First-principles data

* BaCu2InS4 [I222]: r2SCAN+SOC (remark: doubtful: it includes the strain energy of another functional's geometry) formation energy from the elements -0.96 eV atom⁻¹
* hafnium rhodium zinc silicide (HfRh4Zn2Si) [P4/mmm, #123]: PET-MAD-S 1.6 (machine-learned potential) formation energy from the elements -0.81 eV atom⁻¹
* magnesium ruthenium iridium germanide (MgRuIrGe) [F-43m, #216]: r2SCAN+SOC formation energy from the elements -0.32 eV atom⁻¹
* Cs2Sn2BrCl5 [Cm]: PBEsol formation energy from the elements -1.46 eV atom⁻¹
* Al2CO [I-42d, #122]: RPA@r2SCAN formation energy from the elements -1.50 eV atom⁻¹
* intermetallic Hf3In [Pm-3n, #223]: r2SCAN formation energy from the elements -0.14 eV atom⁻¹
* potassium lithium thallium iodide (K2LiTlI4) [P2/m, #10]: rSCAN (remark: doubtful: it includes the strain energy of another functional's geometry) formation energy from the elements -1.44 eV atom⁻¹
* ordered In0.2Ga0.8N [Imm2, #44]: LDA (remark: doubtful: it includes the strain energy of another functional's geometry) formation energy from the elements -0.66 eV atom⁻¹
* intermetallic Ti3Ga [Pm-3n, #223]: MS2 (remark: doubtful: it includes the strain energy of another functional's geometry) formation energy from the elements -0.32 eV atom⁻¹
* intermetallic Ti5WIn2 [I4/mmm, #139]: HSE06 formation energy from the elements -0.15 eV atom⁻¹
* LaIn [Cmcm]: HSE06 formation energy from the elements -0.63 eV atom⁻¹
* cadmium manganese tin oxide (CdMn2SnO6) [R3, #146]: HSE06 formation energy from the elements -1.61 eV atom⁻¹
* ordered Sn0.5Ge0.25Si0.25 [I212121, #24]: HSE06 (remark: doubtful: it includes the strain energy of another functional's geometry) formation energy from the elements 0.10 eV atom⁻¹
* ScBiOS2 [Ima2, #46]: PBEsol formation energy from the elements -1.55 eV atom⁻¹
* ordered Si0.625Ge0.375 [P-43m, #215]: TPSS (remark: doubtful: it includes the strain energy of another functional's geometry) formation energy from the elements 0.03 eV atom⁻¹
* Lu2O2Te [P-3m1]: r2SCAN+D3(BJ) (remark: doubtful: it includes the strain energy of another functional's geometry) formation energy from the elements -3.13 eV atom⁻¹
* ordered Ta2Mo0.5W2.5 [P4/mmm, #123]: PET-OMAD-S (machine-learned potential) formation energy from the elements -0.07 eV atom⁻¹
* intermetallic ScZr4 [I4/m, #87]: HSE06 formation energy from the elements 0.08 eV atom⁻¹
* Cs4RbCuO2S [P4/mmm]: HSE06 (remark: doubtful: it includes the strain energy of another functional's geometry) formation energy from the elements -1.01 eV atom⁻¹
* intermetallic AuPdSn [F-43m, #216]: PBEsol formation energy from the elements -0.14 eV atom⁻¹
* intermetallic Mg2LaPd2 [I4/mmm, #139]: r2SCAN formation energy from the elements -0.67 eV atom⁻¹
* CdSc2Ag [P4/mmm]: r2SCAN formation energy from the elements -0.31 eV atom⁻¹
* BeMg3Te2S2 [Cm, #8]: r2SCAN formation energy from the elements -1.12 eV atom⁻¹
* Al5P2As3 [Imm2]: OFR2 formation energy from the elements -0.59 eV atom⁻¹